Calculated properties

Calculations on Mn3CoSb5 (space group P3m1) with r2SCAN+rVV10 (remark: the magnetic order is undecided) yield a net magnetic moment μ of 1.3 μB/atom. With r2SCAN+rVV10, we obtain for trigonal TiGeMoS4 (space group P3m1) a net magnetic moment μ of 0.0 μB/atom. With r²SCAN, we obtain for monoclinic ordered Cs2Te0.5S2.5 (space group P21/m) a net magnetic moment μ of 0.0 μB/atom. Calculations on hexagonal In2Ir3NiCo (space group P63/mmc) with r²SCAN yield a net magnetic moment μ of 0.7 μB/atom. Calculations on orthorhombic InAsSe3 (space group Pmn21) with r2SCAN+rVV10 yield a net magnetic moment μ of 0.0 μB/atom. With r²SCAN, we obtain for MgPd8Pt71 (space group P4/m) a net magnetic moment μ of 0.2 μB/atom. Calculations on orthorhombic IrCa3O5 (space group Pnma) with r²SCAN (remark: the magnetic order is undecided) yield a net magnetic moment μ of 0.1 μB/atom. With r²SCAN, we obtain for trigonal Y3BaK3Te7 (space group P3m1) a net magnetic moment μ of 0.0 μB/atom. Calculations on monoclinic MgAgLaSe3 (space group C2/m) with r²SCAN yield a net magnetic moment μ of 0.0 μB/atom. Calculations on tetragonal RuGaSr2O6 (space group I4/m) with r²SCAN yield a net magnetic moment μ of 0.0 μB/atom. Calculations on tetragonal Al2Mn4SrGe4 (space group I4/mmm) with r²SCAN yield a net magnetic moment μ of 0.0 μB/atom. With r²SCAN, we obtain for Ba2La2NbAs5 (space group Pnma) a net magnetic moment μ of 0.0 μB/atom.